formula	symmetry	functional	result
WZnN2	P63/mmc	the study of doping limits (r²SCAN, against HSE06's band edges)	n-type doping limit below the conduction-band bottom 1.198 eV; p-type doping limit above the valence-band top -1.06 eV
lambda-LaBO3	-	the study of doping limits (r²SCAN, against HSE06's band edges)	n-type doping limit below the conduction-band bottom 1.24 eV; p-type doping limit above the valence-band top 0.99 eV
In4CdAs4Se	R3m	the study of doping limits (r²SCAN, against HSE06's band edges)	n-type doping limit below the conduction-band bottom -0.704 eV; p-type doping limit above the valence-band top 0.15 eV
Tb2PdO4	Cmce	the study of doping limits (r²SCAN, against HSE06's band edges)	n-type doping limit below the conduction-band bottom -0.27 eV; p-type doping limit above the valence-band top 0.40 eV
InCuSeS	I212121	the study of doping limits (r²SCAN, against HSE06's band edges)	n-type doping limit below the conduction-band bottom -0.23 eV; p-type doping limit above the valence-band top -0.15 eV; higher doping limit -0.15 eV
SnCdCu2Te2S2	Fmm2	the study of doping limits (r²SCAN+rVV10, against HSE06's band edges)	n-type doping limit below the conduction-band bottom 0.17 eV; p-type doping limit above the valence-band top -0.10 eV; lower doping limit -0.10 eV
Cd4BeTe5	I-4	the study of doping limits (r²SCAN+rVV10, against HSE06's band edges)	n-type doping limit below the conduction-band bottom 0.195 eV; p-type doping limit above the valence-band top -0.37 eV
ZnCd3Se4	P-43m	the study of doping limits (r²SCAN+rVV10, against HSE06's band edges)	n-type doping limit below the conduction-band bottom -0.69 eV; p-type doping limit above the valence-band top -0.19 eV; lower doping limit -0.69 eV
AlCdAsSe	R3m	the study of doping limits (r²SCAN, against HSE06's band edges)	n-type doping limit below the conduction-band bottom 0.02 eV; p-type doping limit above the valence-band top 0.61 eV
Ho3ScO6	R-3	the study of doping limits (r²SCAN, against HSE06's band edges)	n-type doping limit below the conduction-band bottom 0.04 eV; p-type doping limit above the valence-band top 0.67 eV
CdCu2GeTeS3	Cm	the study of doping limits (r²SCAN, against HSE06's band edges)	n-type doping limit below the conduction-band bottom 0.448 eV; p-type doping limit above the valence-band top 0.14 eV
Sm4BaSi3O12Se	P-6	the study of doping limits (r²SCAN, against HSE06's band edges)	n-type doping limit below the conduction-band bottom 1.06 eV
BeK2GeTe4	I-42m	the study of doping limits (r²SCAN+rVV10, against HSE06's band edges)	n-type doping limit below the conduction-band bottom 0.17 eV; p-type doping limit above the valence-band top 0.39 eV
CuMg2AlSe4	I-42m	the study of doping limits (r²SCAN, against HSE06's band edges)	n-type doping limit below the conduction-band bottom 1.01 eV; p-type doping limit above the valence-band top 0.67 eV; higher doping limit 1.01 eV
wurtz-stannite CdLi2SiS4	-	the study of doping limits (r²SCAN, against HSE06's band edges)	n-type doping limit below the conduction-band bottom 1.06 eV; p-type doping limit above the valence-band top 0.97 eV
orthorhombic Ba2SiO4	Pnma	the study of doping limits (r²SCAN, against HSE06's band edges)	n-type doping limit below the conduction-band bottom 0.96 eV